With scattering in proportion to the density of states in r²SCAN, we obtain for beta-PtO₂ (temperature: 600, doping: 21) a Seebeck coefficient at 600 K and an electron concentration of 10²¹ cm⁻³ with a scattering rate proportional to the density of states of -238 μV/K and a Seebeck coefficient at 600 K and a hole concentration of 10²¹ cm⁻³ with a scattering rate proportional to the density of states of 159 μV/K.
Calculations on Ca3NbON3 in R3m (temperature: 600, bands: hse06, doping: 21) with Boltzmann transport with scattering in proportion to the density of states (r²SCAN's bands fitted to HSE06's, with spin-orbit coupling) yield a Seebeck coefficient at 600 K and an electron concentration of 10²¹ cm⁻³ with a scattering rate proportional to the density of states of -92 μV/K and a Seebeck coefficient at 600 K and a hole concentration of 10²¹ cm⁻³ with a scattering rate proportional to the density of states of 52 μV/K.
With scattering in proportion to the density of states in r²SCAN with spin-orbit coupling, we obtain for As1 Cs1 K2 in Fm-3m, no. 225 (temperature: 600, doping: 21) a Seebeck coefficient at 600 K and an electron concentration of 10²¹ cm⁻³ with a scattering rate proportional to the density of states of -24 μV/K and a Seebeck coefficient at 600 K and a hole concentration of 10²¹ cm⁻³ with a scattering rate proportional to the density of states of 146 μV/K.